Calculated properties

Calculations on the (010) face of monoclinic Ga4AlAs5 (space group #8) (8.1 Å thick) with DFT-PBEsol yield a calculated smallest direct gap of 1.174 eV. Experimentally, Al0.2Ga0.8As (alloy, F-43m) has a band gap of 1.7 eV (film, host layers of quantum well solar cell).